Calculated properties

zinc-blende ZnSe in F-43m, P on Zn's site, charge +1 by r2SCAN => P off-centering distance d_off 0.00 Å
monoclinic HfO2 in P21/c, Al on Hf's site next to Lu on Hf's site, charge -1, spin 1/2, about C1 symmetry, nucleus: Lu with 7 O at 2.13 to 2.57 Å, part of the defect, 2.57 Å from the atom with the most spin by HSE06 (remark: this charge is never the stable one; the isotropic part lacks core polarization) => ¹⁷⁵Lu isotropic hyperfine parameter a 36.5 MHz, anisotropic ¹⁷⁵Lu hyperfine constant b (A∥ = a + 2b) 9.68 MHz
gas-phase protolysis Ti(CH3)(NH2)Cp2 + NH3 → Ti(NH2)2Cp2 + CH4 by transition-state theory with Eckart tunneling on ωB97M-V//ωB97X-D3(BJ) (remark: this method missed its lab check on rates) => log₁₀ of the rate coefficient in cm³ molecule⁻¹ s⁻¹ at 100 °C in the high-pressure limit -35.8, log₁₀ of the rate coefficient in cm³ molecule⁻¹ s⁻¹ at 200 °C in the high-pressure limit -31.0, log₁₀ of the rate coefficient in cm³ molecule⁻¹ s⁻¹ at 300 °C in the high-pressure limit -27.8, log₁₀ of the rate coefficient in cm³ molecule⁻¹ s⁻¹ at 400 °C in the high-pressure limit -25.6
β-phase Si3N4 (10-10) surface functionalized with NH2 at 4.5 groups/nm² and NH at 4.5 groups/nm², etch step (*N)SiF3 + HF(g) + H2O(g) → *NH + H2O(g) + SiF4(g) (HF breaking the last Si-N back bond, with H2O as the proton's relay; once the site has reacted with 2 HF; the site also has a dative bond to *NH2), 1.32 nm² cell by HSE06-D3(BJ)//r²SCAN+rVV10 (remark: not checked against measurements) => combined adsorption energy E_ads of both molecules in the pre-reaction complex (negative if favourable) -1.45 eV, reaction energy ΔEr (free reactants → free products) -0.24 eV, reaction energy from separated reactants to adsorbed products -1.75 eV, energy cost of releasing both volatile products from the surface into the gas phase 1.51 eV
amorphous gallium zinc oxide with an atomic Ga:Zn ratio of 2:1, Ga atom (neighbours O at 1.79, 1.84, 1.88 and 1.90 Å; nearest metal Zn at 2.89 Å; 2.29 Å from the defect) at interstitial H (charge +1; as a hydroxyl; nearest metals Ga at 2.3 Å, Zn at 2.4 Å, Ga at 2.5 Å, Ga at 2.5 Å and Zn at 2.6 Å) by HSE06 ΔSCF on r²SCAN geometries (remark: not checked against measurements; a learned potential made the glass; without the cell's charged background, about 0.2 eV higher per unit of positive charge) => Ga 2p core-level binding energy shift relative to the Ga average in the defect-free film 0.22 eV
4H-SiC, complex formed by Si-site Mg and a C-on-Si antisite defect, in its lowest form at each charge by HSE06 (remark: not checked against measurements) => lowest diagonal component of the elastic dipole tensor in its principal axes, for charge state -1 and a Fermi level at the valence band edge (positive if it swells the crystal) -7.2 eV, intermediate principal double-force moment of the defect (elastic dipole, positive = expansive), charge -1, Fermi level at the top of the valence band -2.5 eV, maximum eigenvalue of the elastic dipole tensor Pij for q = -1 and EF = E_VBM (positive = expansive) -1.1 eV
Rh(C2H7NO)(H2O)4³⁺ (aq), octahedral, singlet, ligand bound by 1 alcohol OH and 1 amine N, protonated at coordinated alcohol O; ligand, in any protonation state: ethanolamine by ωB97M-V/SMD//B3LYP-D4 with 12 explicit outer waters => sum of IAO charges on the outer-shell water molecules 0.81 e
acac dissociation from adsorbed Al(acac)(CH3) to Al(CH3)* + acac* on Ru(10-11), acac: acetylacetonate by r²SCAN+rVV10//rev-vdW-DF2 (remark: the same calculation in rev-vdW-DF2 missed its lab check; the barrier may be too low, as DFT didn't follow the whole path) => barrier height from the adsorbed reactant to the transition state 1.17 eV